Calculated properties

Task: estimate the CCSD(T)//ωB97X-D3(BJ) result for the gas-phase ligand exchange Pt(CH3)2(CO)2 + Zn(C2H5)2 → Pt(C2H5)(CH3)(CO)2 + Zn(C2H5)(CH3) (remark: not checked against measurements).
Answer: enthalpy change of the reaction at 298 K -11.9 kJ/mol

Task: estimate the RPBE result for an N-Ga3 dangling bond near the polar Al0.25Ga0.75N/SiO2 interfaces (0.9 Å into the Al0.25Ga0.75N from interface 2, the N face, (000-1), of Al0.25Ga0.75N against SiO2, total charge 0, reaction: N• + H2 → N-H + H) (remark: one path at one site in one model; a route with other bond changes is lower; a higher saddle may be missing; not checked against measurements).
Answer: ETS relative to neutral DB + H2(g) 1.52 eV

Task: estimate the ωB97M-V//ωB97X-D3(BJ) result for the gas-phase dissociation SiCl(OMe)3⁺ → SiCl(OMe)2 + OCH3⁺ (rearranged) (remark: not checked against measurements).
Answer: dissociation energy (T = 0 K) 2.48 eV

Q: What does r2SCAN + transition-state theory give for oxygen vacancy in amorphous indium–gallium–zinc oxide (In:Ga:Zn atomic ratio 1:1:4) (156-atom sample no. 6) (remark: a learned potential made the glass; not checked against measurements; corrected for the glass's own relaxation)?
A: The trap-limited defect diffusivity at 100 °C as log10(D in cm²/s), EF at the CBM, trapping in charge state 0 is -21.7, the trap-limited defect diffusivity at 200 °C as log10(D in cm²/s), EF at the CBM, trapping in charge state 0 is -17.5, the trap-limited defect diffusivity at 300 °C as log10(D in cm²/s), EF at the CBM, trapping in charge state 0 is -14.8 and the trap-limited defect diffusivity at 400 °C as log10(D in cm²/s), EF at the CBM, trapping in charge state 0 is -12.8.

Task: estimate the HSE06 hybrid DFT result for B_Si in hexagonal MoSi2 (remark: this method missed its lab check).
Answer: highest thermodynamically stable charge state 0.00 e and minimum stable charge state -1 e

Q: What does PBEsol on rescaled r2SCAN geometries give for a neutral Si vacancy in CoSi (P213) (removed Si referred to the pure element) (remark: not checked against measurements)?
A: The E_f is 3.14 eV.

Task: estimate the r2SCAN+rVV10 result for anatase-phase TiO2(101) slab, bare at the start, after O → 2 Cl replacement at 3.4 O sites per nm² (1.16 nm² cell).
Answer: number of severed backbonds in the slab cell 0.0

Task: estimate the rev-vdW-DF2//r2SCAN+rVV10 result for the reaction O-[C3H9Si]* + Hf(NMe2)4 → O-Hf(NMe2)3* + [C3H9Si]NMe2 (Hf(NMe2)4 = tetrakis(dimethylamido)hafnium) at a full inhibitor layer of (dimethylamino)trimethylsilane (bound by SiMe3(NMe2) + H* → SiC3H9* + C2H7N; 2.5 per nm²) on amorphous HfO2 surface with an OH density of 6.7 nm⁻² (1.19 nm² cell) (remark: not checked against measurements; an unconfirmed saddle; one patch of a glass that a learned potential made; other bonds change too).
Answer: ΔETS (vs. separated reactants) 1.14 eV and activation barrier relative to the adsorbed state 1.90 eV